First-principles data

We ran rVV10 on Al3GaS4F4 (No. 156) and found that its mean electron mass is 0.34 electron masses.
We ran r2SCAN+D3(BJ) on Hf2SnS5Se (No. 156) (-3% biaxial strain parallel to (0001)) and found that its mean electron mass is 0.45 electron masses.
We ran DFT (PBEsol) on Pb2Sc2O5 (C2/m) (remark: doubtful) and found that its mean electron mass is 0.84 electron masses.
When KLiInAs (R3m) is calculated with DFT (LDA), the mean electron mass is 0.13 electron masses.
We ran hybrid DFT (HSE06) on delafossite LaCuO2 (No. 166) (+1.6% biaxial strain parallel to (10-10)) and found that its mean electron mass is 0.72 electron masses.
We ran mTASK on NaMg2AlSeS3 (No. 8) (-2% biaxial strain parallel to (010)) and found that its mean electron mass is 0.48 electron masses.
When CsMnBr3 (No. 194) (+2% biaxial strain parallel to (0001)) is calculated with hybrid DFT (HSE06) (remark: not the ground state), the mean electron mass is 1.11 electron masses.
We ran mBJ on In2AlP3 (No. 44) (at the lattice parameters of In2AlAs3) and found that its mean electron mass is 0.13 electron masses.
We ran DFT (PBEsol) on Na2LaSbSe4 (P2/m) (remark: doubtful) and found that its mean electron mass is 0.24 electron masses.
When CsIrS2 (No. 160) is calculated with MVS, the mean electron mass is 0.50 electron masses.
We ran r2SCAN+D3(BJ) on C5H13Cl3N2Cd (No. 4) and found that its mean electron mass is 1.27 electron masses.
We ran DFT (LDA) on InSeCl (No. 156) (remark: doubtful: it relaxed to a cell whose proportions differ from the given one's by over 8%) and found that its mean electron mass is 0.20 electron masses.
When BaAgSeF (No. 129) is calculated with hybrid DFT (HSE06), the mean electron mass is 0.32 electron masses.
When Na3AuTe2 (I4132) is calculated with DFT (r2SCAN), the mean electron mass is 0.27 electron masses.
When K2Ga2As3 (P21/c) (+2.25% uniaxial strain along [100], other dimensions held) is calculated with DFT (LDA), the mean electron mass is 0.12 electron masses.
We ran LAK on scotlandite (PbSO3) (+2.4% shear deformation between [010] and [100]) and found that its mean electron mass is 0.70 electron masses.
We ran DFT (r2SCAN) on Ga3Al3P2Sb4 (No. 8) and found that its mean electron mass is 0.10 electron masses.
When Al3BN4 (No. 44) is calculated with SCAN, the mean electron mass is 0.44 electron masses.
When ordered Cd0.75Hg0.25S (No. 38) ((010)-plane biaxial strain: +1.5%, cell clamped out of plane) is calculated with DFT (LDA), the mean electron mass is 0.09 electron masses.
When CBrN (No. 44) is calculated with rev-vdW-DF2, the mean electron mass is 0.74 electron masses.
When Mg4ZnSeTe4 (No. 8) ((001)-plane biaxial strain: +2.25%, cell clamped out of plane) is calculated with PBEsol+D4, the mean electron mass is 0.15 electron masses.
We ran HSE06+D3(BJ) on C10H10F4N2Pt (No. 12) and found that its mean electron mass is 1.36 electron masses.
We ran DFT (r2SCAN) on Bi2WO6 (Aea2) (remark: doubtful) and found that its mean electron mass is 1.83 electron masses.
When C14H12O8S4 (No. 2) (+2.4% [100] uniaxial strain) is calculated with r2SCAN+D3(BJ) (remark: doubtful: the result may have an error that comes from the set-up or the analysis), the mean electron mass is 3.45 electron masses.
In experiments on unstrained Kr (solid, Fm-3m), the electron mass is 0.5 m_e (from Wannier series of methyl iodide impurity, impurity absorption spectra). We ran r2SCAN+D3(BJ) on Kr (No. 194) (+2% [1-100] uniaxial strain) and found that its mean electron mass is 0.47 electron masses.
When C14H14N4O4 (P-1) (at 2 GPa) is calculated with r2SCAN+D3(BJ) (remark: doubtful), the mean electron mass is 2.53 electron masses.
We ran DFT (LDA) on CaMg2BN3 (No. 139) and found that its mean electron mass is 0.27 electron masses.
We ran DFT (PBEsol) on VPO5 (No. 135) (+1% [001] uniaxial strain) and found that its mean electron mass is 2.52 electron masses.
We ran rev-vdW-DF2 on SiSe2 (No. 72) (-0.75% [100] uniaxial strain) (remark: doubtful: it relaxed to a cell whose proportions differ from the given one's by over 8%) and found that its mean electron mass is 0.58 electron masses.
When AgBiTe2 (No. 160) is calculated with optPBE-vdW, the mean electron mass is 0.46 electron masses.
When PbZn3S2Se2 (No. 25) is calculated with DFT (LDA), the mean electron mass is 0.39 electron masses.
When SrS3 (Aea2) is calculated with GLLB-SC, the mean electron mass is 0.85 electron masses.